Q: What does binary-encounter-Bethe (BEB) theory on G0W0 levels//ωB97X-D3(BJ) give for gaseous SbH2(NHtBu) (name: (tert-butylamido)dihydridoantimony) (remark: not checked against measurements)?
A: The total electron-impact ionization cross section at 10 eV is 0.307 Å², the total electron-impact ionization cross section at 12 eV is 1.11 Å², the total electron-impact ionization cross section at 15 eV is 3.46 Å², the total electron-impact ionization cross section at 20 eV is 8.13 Å², the total electron-impact ionization cross section at 30 eV is 14.5 Å² and the total electron-impact ionization cross section at 50 eV is 19.3 Å².

Q: What does binary-encounter-Bethe (BEB) theory on G0W0 levels//ωB97X-D3(BJ) give for gaseous Ni(allyl)(hfac) (name: (allyl)(hexafluoroacetylacetonato)nickel) (remark: not checked against measurements)?
A: The total electron-impact ionization cross section at 10 eV is 0.236 Å², the total electron-impact ionization cross section at 12 eV is 0.895 Å², the total electron-impact ionization cross section at 15 eV is 2.39 Å², the total electron-impact ionization cross section at 20 eV is 6.84 Å², the total electron-impact ionization cross section at 30 eV is 15.6 Å² and the total electron-impact ionization cross section at 50 eV is 24.8 Å².

Q: What does binary-encounter-Bethe (BEB) theory on G0W0 levels//ωB97X-D3(BJ) give for gaseous SeMe(OtBu) (name: (tert-butoxo)(methyl)selenium) (remark: not checked against measurements)?
A: The total electron-impact ionization cross section at 10 eV is 0.424 Å², the total electron-impact ionization cross section at 12 eV is 1.17 Å², the total electron-impact ionization cross section at 15 eV is 3.20 Å², the total electron-impact ionization cross section at 20 eV is 7.93 Å², the total electron-impact ionization cross section at 30 eV is 14.7 Å² and the total electron-impact ionization cross section at 50 eV is 20.1 Å².

Q: What does binary-encounter-Bethe (BEB) theory on G0W0 levels//ωB97X-D3(BJ) give for gaseous SbCl2I (name: dichloroiodoantimony) (remark: not checked against measurements)?
A: The total electron-impact ionization cross section at 10 eV is 0.00657 Å², the total electron-impact ionization cross section at 12 eV is 1.02 Å², the total electron-impact ionization cross section at 15 eV is 3.89 Å², the total electron-impact ionization cross section at 20 eV is 8.21 Å², the total electron-impact ionization cross section at 30 eV is 13.4 Å² and the total electron-impact ionization cross section at 50 eV is 16.6 Å².